Crystal & Space group & Case & Functional & Computed bandgap energy [eV] & measured \\
\hline
(010)-oriented AlGaInP3 surface & Cm, monoclinic & 4.0 Å film & PBE0@PBE & 3.53 & - \\
ordered Ta0.5Nb0.5 & - & film with its surfaces parallel to the (100) planes, about 10 Å thick ({100} on the underlying cubic axes), with Ti for the outermost Nb & PBE+rVV10L & 0.00 & - \\
GaB3N2P2 & Cm, monoclinic & - & GGA-PBEsol & 0.00 & - \\
(001)-oriented NaCl surface & - & 14.0 Å film & PBE0@PBE & 7.16 & bulk NaCl (NaCl structure, Fm-3m): band gap = 8.5 eV (approximate value) \\
spinel Rh2MgO4 & Fd-3m, cubic & - & r²SCAN & 1.50 & - \\
(110)-oriented Sn4PbSe5 surface & I4/mmm, tetragonal & 12.0 Å film & HSE03 & 0.91 & - \\
(100)-oriented GeSi2 surface & I-4m2, tetragonal & 7.9 Å film, hydrogen-capped & rev-vdW-DF2 & 1.22 & - \\
Nb & - & film with its surfaces parallel to the (001) planes, about 10 Å thick, with Ta for the outermost Nb & PW91 & 0.00 & - \\
(10-10)-oriented cinnabar HgTe surface & - & 15.1 Å film & PBE+D3(BJ) & 0.97 & bulk HgTe (zincblende, F-43m): band gap = 0.0 eV (298 K, zero-gap, direct) \\
AlBNP & Cm, monoclinic & - & PBE+D3(BJ) & 0.00 & - \\
BiSbTe3 & C2/m & sheet, 1 layer & PBE+D3 & 0.93 & - \\
(11-20)-oriented ordered ZnS0.25Se0.75 surface & R3m, rhombohedral & 9.8 Å film & r2SCANh & 3.12 & - \\